Calculated properties

the reaction (Cp)* → cyclo[CCHCHCHCH]* + H* on Rh(100) was studied in optB88-vdW//rev-vdW-DF2 (remark: the same calculation in rev-vdW-DF2 missed its lab check), where its barrier height from the adsorbed reactant to the transition state equals 1.41 eV.